Compound & Symmetry & Functional & Mixing energy relative to CdS and ZnS in the F-43m structure [meV/atom] \\
\hline
Cd3 S4 Zn1 & P-43m & Stillinger-Weber (force field) & 16.88 \\